First-principles data

adsorbed Si₃H₈ on NiSi(111) (mixed Ni/Si termination, 2.6 Si/nm² preadsorbed), periodic surface cell of 1.16 square nanometres by rev-vdW-DF2 -> Bader charge on the adsorbate (net) -0.05 e, adsorbate-induced work function change -0.09 eV, wavenumber of the stiffest harmonic adsorbate mode 2152 cm^-1
Ge–H bond-breaking reaction between the F⁻ anion and GeF₃-H with water as solvent, plus 3 explicit H2O, etchant conc. 1 M, proceeding associatively by PBE0-D3(BJ)/SMD//B3LYP-D4 (remark: this method missed its lab check; ωB97M-V's barriers for Ge and SiGe are far above those from measured etch rates) -> Gibbs free energy barrier at 25 °C (largest rise from the reactants or any preceding minimum, including off-path minima) 86.6 kJ mol⁻¹, per-bond log10 TST rate (rate in s⁻¹) for 1 M etchant at T = 25 °C -2.4
GaN(0001̄) surface with hydrogen adatoms, reaction SiH4(g) + H* → SiH3* + H2(g) (exchange with a surface group; the molecule's H atom bonds to the surface group's H atom, and the rest of the molecule stays on the surface) at a surface N atom, fractional H surface coverage 0.75, slab supercell with 1.05 nm² surface area per side by rev-vdW-DF2//r2SCAN+rVV10 (remark: not checked against measurements) -> reactant adsorption energy (negative if bound) -0.33 eV, reaction energy with both reactants and products at infinite separation -0.26 eV, reaction energy to the adsorbed product state, referenced to the separated reactants, before desorption -0.36 eV, desorption energy of the gaseous product 0.10 eV
aqueous [Ge(OH)2(H2O)], trigonal pyramidal, singlet by B3LYP-D4/C-PCM with no outer waters -> O–H bond length for the most positively charged H 0.973 Å, ZPE 131.6 kJ mol⁻¹, ligancy of Ge 3